First-principles data

PBE+D3(BJ) run on TiMoS₄ [#187], neutral Sᵢ, vs. pure elements, 24 atoms/cell finished: energy of formation = 1.6 eV